According to LAK ΔSCF on r2SCAN geometries, an O atom (neighbours In at 2.05 Å (which has 5 O), In at 2.08 Å (5 O), Zn at 2.14 Å (5 O)) in amorphous InGaZnO4 (cooled at 270 K/ps) (defect-free, quenched sample 4) (remark: not checked against measurements; a learned potential made the glass) has a core-level O 1s binding-energy shift (relative to its element's mean in the defect-free film) of -0.77 eV.